Simulation summary

compound, space group, case, method, remark, result
Co, P6_3/mmc, "randomly distributed B interstitials, 12.0 per 100 lattice sites, begun with parallel moments", PBEsol, "from only two cells; many defects may have changed form on relaxing; a cell changed shape, which a film might not allow", minimum B–B nearest-neighbor distance 1.74 angstrom; closest B···Co contact 1.85 angstrom; minimum Co–Co nearest-neighbor distance 2.19 angstrom
GaN, -, "Cu_Ga, neutral, 2 unpaired electrons", r²SCAN, "rough, as its electronic state depends on the k-points", off-center displacement of Cu 0.07 angstrom
4H-SiC(0001) with one H adatom on each top-layer Si, -, "reaction Si-H* + AlMe3 → Si-AlMe2* + CH4 (ligand exchange on a hydrogen-ended surface), 0.98 nm² cell", rev-vdW-DF2//r²SCAN+rVV10, not checked against measurements; on the hexagonally stacked one of this polytype's two terraces, "adsorption energy prior to reaction (negative values indicate binding) -0.39 eV; net energy change from isolated reactants to isolated products -0.34 eV; reaction energy ΔE from non-interacting reactants to adsorbed products, desorption not included -0.48 eV; energy required to desorb the gaseous product 0.13 eV"
Ta_5 on clean rutile TiO2(110), -, lowest heaped or upright form, r²SCAN+rVV10, depends on the slab's thickness, "shortest Ta-Ta bond length in the cluster 2.71 angstrom; nearest-neighbour distance to surface O 2.03 angstrom; sum of the Bader charges of the cluster atoms 3.80 e; μ_spin(cluster), Hirshfeld 1.8 μ_B; cluster–support adhesion energy, E_adh (gas-phase cluster fixed in the adsorbed geometry as reference, positive for binding) 14.72 eV"
Hf2Si2O5N2 glass, -, "reaction Si-N + HCl → Si-Cl + H-N of one molecule with one Si-N bond, at the bond with the lowest transition state found", r²SCAN+rVV10, "barely checked against measurements; a learned potential made the glass; probably about 0.2 eV too low, to judge by coupled cluster on molecules; the search is unsure in glasses with a metal; the molecule may have easier ways to react; the attacked bond doesn't fully break; includes the molecule's move from another atom, where it may react more easily", barrier height from the molecule's lowest-energy configuration adjacent to the bond 0.55 eV
1 ML H(fcc)/Ru(0001), -, "C atom (in a molecule with no bond to the surface; bonded to H and 2 C; one of 4 alike) of intact adsorbed benzotriazole, coverage 0.99 per nm²", r²SCAN on r²SCAN+rVV10 geometries, -, atoms-in-molecules (AIM) charge on C in the ground state 0.00 e; spread of the C 1s initial-state shifts across like atoms (highest minus lowest) 0.28 eV
pristine Ni(111), -, "ordered monolayer of the amine C12H27N (R-NH2 → RNH2*, R = dodecyl), 3.85 molecules per nm², 1 per cell", rev-vdW-DF2, not checked against measurements; uncertain by about 0.2 μB, "FM slab spin moment difference, coated minus uncoated -0.2 μB per molecule"
AlN, -, "(Hf_Al–Hf_Al) defect complex, charge +1, spin 1/2, about Cs symmetry, nucleus: N with 2 Al at 1.85 to 1.87 Å and 2 Hf at 2.05 Å, 2.05 Å from the atom with the most spin", PBEsol on HSE06 geometries, -, isotropic part of the nitrogen-14 hyperfine tensor 0.67 MHz; ¹⁴N dipolar HFCC A_dip (A∥ = A_iso + 2A_dip) 2.38 MHz; ¹⁴N nuclear quadrupole coupling constant 0.88 MHz; Voronoi atomic spin population ρ 0.071 electrons
bare monoclinic HfO2(001), -, "surface O atom (bonded to 4 Hf; 2.8 Å below the adsorbate-free surface's top heavy atom) beside reacted SiH(NMe2)3 (split into C4H13N2Si (on Hf and O) and C2H6N (on Hf)), coverage 0.95 per nm²", HSE06 ΔSCF on r²SCAN+rVV10 geometries, "its lab check passed, but had no case like this; the surface is metastable, as it has a lower form; other products may be lower", binding energy E_b of the oxygen 1s level with respect to the vacuum level of the surface without adsorbates (calibrated to one measured line) 536.13 eV; O 1s binding energy shift relative to the substrate peak 0.08 eV
ordered Mg0.25Zn0.75Se, P-43m, "Co_i, an ordered alloy", DD-RSH-CAM, a lower state may be missing; a further charge may be stable; this method missed its lab check, maximum stable charge state 2 e; minimum stable charge state 0.00 e
O diffusion along the Σ19 (116)[1-10] symmetric tilt grain boundary in bcc W, -, -, RPBE, the same calculation in r2SCAN missed its lab check, E_m(O_i) along [1-10] 0.95 eV; E_m(O_i) along [33-1] 3.21 eV
C, Fd-3m, "Ga on C's site, charge 0, spin 1/2, about C3v symmetry, nucleus: C with 4 C at 1.53 to 1.54 Å, 3.72 Å from the atom with the most spin, mean of 3 alike", DD-PBE0 on HSE06 geometries, -, isotropic ¹³C hyperfine coupling constant 3.38 MHz; dipolar ¹³C hyperfine coupling constant T (A∥ = a_iso + 2T) 1.49 MHz; Voronoi atomic spin population ρ 0.009 electrons
"Ni(CH2CHCH2)2(ads) → Ni(CH2CHCH2)(CH2CHCH)(ads) + H(ads) on Si-terminated NiSi2(111), N(CH3)2-precovered at 2.6 nm⁻²", -, 1.15 nm² cell, harmonic transition-state theory on RPBE//rev-vdW-DF2, "may be too fast, as any rise to the separated fragments isn't counted; the reactant is unbound in this method, so this means little", "200 °C forward rate constant, log10(k/s⁻¹) 0.8; 300 °C forward rate constant, log10(k/s⁻¹) 2.9; 400 °C forward rate constant, log10(k/s⁻¹) 4.4"
"amorphous mixed oxide of indium, gallium and zinc in the atomic proportions 1:3:2", -, "Ga atom (bonded to 4 O; 3.13 Å from the defect) at interstitial H (charge -1; as H on metal; nearest metals Ga at 1.8 Å, Zn at 1.8 Å, Zn at 2.8 Å, In at 2.9 Å and Ga at 3.1 Å)", HSE06 on r²SCAN geometries, such values missed their lab check; a learned potential made the glass; usually not the lowest form at this charge, C_Q (e²qQ/h) of ⁷¹Ga -18.2 MHz
alpha-cristobalite SiO2 (101) surface carrying 4.9 × 10¹⁴ single silanols/cm², -, "band of the C-H stretch of CH bonded to two C and Hf (10 modes per cell) at the reacting site after the step O-H* + HfCp2Cl2 → O-Hf(C5H5)2Cl* + HCl, 1.6 nm² cell", PBEsol, not checked against measurements; the product may have lower forms, "infrared intensity I_⊥ (per cell, field perpendicular to the surface plane) 20 km/mol"
β-Ga2O3, C2/m, "Li on Ga's site next to Zn on Ga's site, charge 0, spin 1/2, on the Ga site with 4 O at a mean 1.84 Å and the Ga site with 4 O at a mean 1.84 Å, about C1 symmetry, nucleus: O with 2 Ga at 1.87 to 1.98 Å and 1 Li at 1.93 Å, with the most spin", HSE06, -, isotropic ¹⁷O hyperfine constant A_iso -79.2 MHz; anisotropic part b of the ¹⁷O hyperfine interaction (A∥ = a_iso + 2b) -103 MHz; ¹⁷O NQCC -8.72 MHz; asymmetry of the EFG tensor 0.76; Voronoi atomic spin population ρ 0.654 electrons; s contribution to the site's PAW-sphere spin magnetisation 0.014 electrons